Calculated properties

| formula | system | functional | remark | result |
|---|---|---|---|---|
| near-interfacial O_i defect in an a-HfO2/a-In3GaZn2O8 stack | a-In3GaZn2O8, 0.5 Å from interface 2, neighbours 1 Hf + 1 O + 2 Zn at q = 0, 2 Hf + 1 Zn at q = -2 | HSE06 | one site in one model; a metastable level; includes a wider rearrangement of the stack; the defect moves or rebonds away from this site; this method missed its lab check | energy of the vertical -1 → -2 charge transition level measured from the valence band edge of amorphous In3GaZn2O8 2.22 eV; E_rel (q: -1 → -2, after the vertical transition) 1.17 eV; offset ΔQ of the potential energy minima in the configuration coordinate diagram, -1/-2 4.0 amu^½ Å |
| interstitial O near the interface of amorphous Al2O3 on amorphous In3GaZn2O8 | 2.4 Å into the amorphous In3GaZn2O8 from interface 1, bonded to 2 Ga + 1 O at charge +2, bonded to 2 Ga + 1 Zn at charge -2 | HSE06 | one site in one model; the defect moves or rebonds away from this site; this method missed its lab check; includes rebonding | energy of the vertical +1 → 0 charge transition level measured from the valence band edge of amorphous In3GaZn2O8 2.82 eV; E_rel (q: +1 → 0, after the vertical transition) 1.71 eV; offset ΔQ of the potential energy minima in the configuration coordinate diagram, +1/0 5.2 amu^½ Å |